Crystal  Method  Remark  Segregation energy relative to the same defect in bulk TiN (negative = favourable) [eV]
diffusion of the interstitial Al along the Σ5 (310)[001] symmetric tilt grain boundary in rock-salt TiN  RPBE  not checked against measurements  -6.16